* Mn₂GaSi (100) (#31), 5.8 Å film: PBE (remark: doubtful) magnetization M 1.42 Bohr magnetons per atom
* MgZnAl₄O₈ (#216), neutral Zn on the Al site (Zn_{Al}), 28-atom cell, from the pure elements: PBEsol formation enthalpy 6.05 eV